Task: estimate the PBEsol on HSE06 geometries result for Mn_B in BN (space group F-43m, cubic) (charge +2, spin 1, about Td symmetry, nucleus: B with 4 N at 1.56 to 1.58 Å, 4.44 Å from the atom with the most spin, mean of 12 alike).
Answer: isotropic component of the boron-11 hyperfine interaction 0.04 MHz, ¹¹B anisotropic hyperfine constant b (A∥ = a + 2b) 0.28 MHz, ¹¹B quadrupolar coupling constant CQ 0.29 MHz and N↑ − N↓ in the atom's Voronoi cell 0.000 electrons